Compound, Space group, Method, Result
Al₃ZnSr₂, "Cm, no. 8", PBEsol, volumetric mass density 3.73 g/cc; energy relative to competing phases 10 meV/atom; electronic density of states at the Fermi level N(EF) 0.42 per eV per atom
Ti3V2Mn3, Immm, r²SCAN, volumetric mass density 6.25 g/cc; energy relative to competing phases 45 meV/atom; atomization energy per atom 4.24 eV atom⁻¹; electronic density of states at the Fermi level N(EF) 0.77 per eV per atom
PtSbSe, "P2₁3, no. 198", r²SCAN, volumetric mass density 10.07 g/cc; atomization energy per atom 4.04 eV atom⁻¹; electronic density of states at the Fermi level N(EF) 0.44 per eV per atom
IrTh₃Te₂, "C2/m, no. 12", r²SCAN, volumetric mass density 10.16 g/cc; energy relative to competing phases -33 meV/atom; atomization energy per atom 6.23 eV atom⁻¹; electronic density of states at the Fermi level N(EF) 0.47 per eV per atom